{"compound": "WMoAl10", "space_group": "P312, trigonal", "system": "Al-site Ga (GaAl) (site 4 of 5), 1 in 30", "method": "PET-MAD-S 1.6 (machine-learned potential)", "ΔE_sub [eV]": 0.4}
{"compound": "SnGeBi4Te8", "space_group": "Cm, monoclinic", "system": "free-standing 2D crystal, 1 layer", "method": "PBEsol+D3(BJ)", "remark": "doubtful: it includes the strain energy of another functional's geometry", "formation energy [eV per atom]": -0.1}
{"compound": "RbNaH2O2", "space_group": "Pm, monoclinic", "system": "under +1% of biaxial strain in the (001) plane (on the ordered crystal's own axes)", "method": "r2SCAN", "calculated max. energy gap near E_F [eV]": 3.025, "calculated occupied-unoccupied gap [eV]": 3.025}
{"compound": "TiRuNiAl", "space_group": "P4mm, tetragonal", "system": "(110) surface, 6.4 Å film", "method": "LDA", "remark": "doubtful: it includes the strain energy of another functional's geometry", "surface formation energy [J/m2]": 2.2}
{"compound": "nadorite (PbSbO2Cl)", "system": "(100) surface, 11.4 Å film", "method": "HSE06", "calculated VBM–CBM gap [eV]": 2.7}
{"compound": "YScSi2O7", "space_group": "C2, monoclinic", "system": "neutral O vacancy (VO) (site 1 of 4), 33-atom cell", "method": "r2SCAN", "largest displacement magnitude among host-lattice atoms [angstrom]": 0.349}
{"compound": "InGaTe2", "space_group": "R-3m, rhombohedral", "system": "(11-20) surface, 4.2 Å film", "method": "LDA", "IP [eV]": 5.4}
{"compound": "La3Pd3As4", "space_group": "I-43d, cubic", "system": "Pd-site Zn (ZnPd), 16.7% Zn", "method": "r2SCAN+SOC", "density of states N(E) averaged over approximately E_F ± 0.4 eV [states/eV per atom]": 0.624}
{"compound": "AgCl", "space_group": "F-43m", "method": "r2SCAN", "highest Γ-point phonon frequency of the simulation cell [cm^-1]": 199.9}
{"compound": "Ba2OTe", "space_group": "C2/m, monoclinic", "system": "neutral Te vacancy (VTe), under +0.75% of biaxial strain in the (11-20) plane (on the ordered crystal's own axes), 36-atom cell", "method": "PBE+D3(BJ)", "net μ_spin per cell [Bohr magnetons]": 0.008, "highest spin magnetic moment among all atomic sites [Bohr magnetons]": 0.001}
{"compound": "GaAl2Sb3", "space_group": "Imm2", "system": "(010) surface, 19.8 Å film", "method": "HSE06@PBE", "calculated VBM–CBM gap [eV]": 1.1}
{"compound": "AlB3P4", "space_group": "P-43m, cubic", "system": "neutral B vacancy (VB), 32-atom cell", "method": "PBEsol", "average outward movement of the atoms coordinating the defect site [angstrom]": -0.016, "largest displacement magnitude among host-lattice atoms [angstrom]": 0.283}
{"compound": "cubic lithium antimonide", "system": "neutral Li vacancy (VLi) (next to 8 Li), 64-atom cell", "method": "PBEsol", "average outward movement of the atoms coordinating the defect site [angstrom]": -0.164, "largest displacement magnitude among host-lattice atoms [angstrom]": 0.164}
{"compound": "ScInO3", "space_group": "C2/m, monoclinic", "system": "(100) surface, 11.5 Å film", "method": "LDA", "IP [eV]": 7.0}
{"compound": "body-centered tetragonal indium", "system": "(100) surface, 11.5 Å film", "experiment": "In (I4/mmm): work function 4.16 eV", "method": "PBEsol", "E_vac − E_F [eV]": 4.0}
{"compound": "Cu2CdGeTe4", "space_group": "C2, monoclinic", "system": "Te-site P (PTe) (site 1 of 2), under +0.75% of biaxial strain in the (110) plane, 1 in 20", "method": "PBEsol", "remark": "doubtful: it includes the strain energy of another functional's geometry", "ΔE_sub [eV]": 0.6}
{"compound": "Pt3Zn", "system": "(111) thin film, about 9 Å thick", "method": "PBE", "density of states N(E) averaged over approximately E_F ± 0.2 eV [states/eV per atom]": 0.970}
{"compound": "TiVO4", "space_group": "I-4m2", "method": "PBEsol", "mean atomic volume [A^3/atom]": 11}
{"compound": "InGaAlAs3", "space_group": "P3m1, trigonal", "system": "Al-site Si (SiAl), 25% Si", "method": "r2SCAN+D3(BJ)", "remark": "doubtful", "calculated max. energy gap near E_F [eV]": 0.467}
{"compound": "In5Al2P6As", "space_group": "Imm2, orthorhombic", "system": "Al-site Zn (ZnAl) (next to 4 P), 1 in 4", "method": "PBE", "unit cell dimension a [angstrom]": 4.130, "b lattice parameter [angstrom]": 4.146, "c-axis lattice parameter [angstrom]": 41.03, "avg. dopant–NN distance (4 neighbors) [angstrom]": 2.433, "relative change in mean atomic volume [%]": -0.091}
{"compound": "Si2CGe", "space_group": "Cm, monoclinic", "system": "C-site N (NC) (site 1 of 2), 12.5% N", "method": "PBEsol", "density of states N(E) averaged over approximately E_F ± 0.4 eV [states/eV per atom]": 0.124}
{"compound": "Mg3Zn2CdTe6", "space_group": "P31m, trigonal", "method": "TPSS", "calculated VBM–CBM gap [eV]": 1.5}
{"compound": "BaCaAl4", "space_group": "Pmmm, orthorhombic", "system": "neutral Al on the Ca site (AlCa), 24-atom cell, from the pure elements", "method": "PET-MAD-S 1.6 (machine-learned potential)", "defect formation energy [eV]": 2.5}
{"compound": "Fe2Se3O9", "space_group": "P63/m, hexagonal", "system": "neutral H interstitial defect (H(i)), 28-atom cell", "method": "PBEsol", "remark": "not the ground state; doubtful: the moment doesn't fit the electron count, so bands are partly filled on this k-mesh", "net μ_spin per cell [Bohr magnetons]": 15.45, "highest spin magnetic moment among all atomic sites [Bohr magnetons]": 3.568}